compound, system, functional, remark, result
O vacancy with added N near the amorphous Al2O3/amorphous InGa3Zn2O8 interface, "in the amorphous InGa3Zn2O8, 1.1 Å away from interface 1", HISS, one site in one model; includes a wider rearrangement of the stack; the same calculation in HSE06 missed its lab check, (+3/+2) charge transition level above the a-InGa3Zn2O8 VBM 2.57 eV
O vacancy with added N near the amorphous HfO2/amorphous InGa3Zn2O8 interface, "in the amorphous InGa3Zn2O8, 1.4 Å away from interface 1", TASK, one site in one model; the glass itself may hold the carrier; the defect moves or rebonds away from this site; a nearby site is lower; a lower state of another sort isn't counted; includes a wider rearrangement of the stack; an unsure charge correction; the same calculation in HSE06 missed its lab check, (+3/+1) charge transition level above the a-InGa3Zn2O8 VBM 1.75 eV